DFT results

formula & functional & result \\
\hline
+1.5% strained Rh3Au/Ir(111) surface at 110 °C & RPBE & d-band center εd -1.67 eV; minimum site-exchange energy with the second layer 0.29 eV \\
Pd/Rh(111) with an interlayer of Ni (100 °C) & RPBE & d-band center εd -2.14 eV; minimum site-exchange energy with the second layer 0.42 eV \\
strained Pt/Ru(0001) (−2%) at T = 285 °C & RPBE & d-band center εd -2.65 eV; minimum site-exchange energy with the second layer 1.01 eV; E_ads(CO) -0.662 eV \\
Ir3Os/Ir(111) at +2% strain, 200 °C & RPBE & d-band center εd -2.04 eV; minimum site-exchange energy with the second layer -0.44 eV; E_ads(CO) -1.82 eV \\
Au3Pd/Re/Ir(111) at +2% strain, 90 °C & our DFT code (PBE) & d-band center εd -3.96 eV; minimum site-exchange energy with the second layer 0.86 eV; metal–CO stretching wavenumber at the top site 397 cm-1; fractional surface coverage (θ) of CO 0.25 ML \\
Pt3In/Re/Rh(111) heterostructure subjected to +2% strain at T = 50 °C & RPBE & d-band center εd -2.73 eV; minimum site-exchange energy with the second layer 1.23 eV; E_ads(CO) -0.737 eV \\
Pd3Cu/Pd(111) & our DFT code (PBE) & d-band center εd -1.76 eV; minimum site-exchange energy with the second layer -0.19 eV; deviation of OH above the scaling line -0.03 eV; overpotential for O₂ reduction 1.19 V \\
Rh3Au/Rh(111) & VASP (RPBE) & d-band center εd -1.67 eV; minimum site-exchange energy with the second layer 1.01 eV; deviation of OH above the scaling line 0.11 eV; overpotential for O₂ reduction 1.08 V \\
+2% strained Pd3Cu/Ir(111) surface & our DFT code (PBE) & d-band center εd -2.17 eV; minimum site-exchange energy with the second layer 0.52 eV; deviation of OH above the scaling line -0.24 eV; overpotential for O₂ reduction 1.26 V; HER overpotential η_HER 0.28 V \\
Rh(111) at 200 °C & our DFT code (PBE) & d-band center εd -1.98 eV; minimum site-exchange energy with the second layer 0.00 eV; E_ads(CO) -1.82 eV; C–O stretch frequency of on-top CO 2029 cm-1; fractional surface coverage (θ) of CO 0.75 ML \\
Pd3Ir/Ir/Pt(111) at −1.5% strain & our DFT code (PBE) & d-band center εd -2.37 eV \\
Ni3Ag layer on the (0001) face of ruthenium held at 0 °C & our DFT code (PBE) & d-band center εd -1.25 eV; minimum site-exchange energy with the second layer 0.94 eV; E_ads(CO) -1.83 eV; C–O stretch frequency of on-top CO 2015 cm-1 \\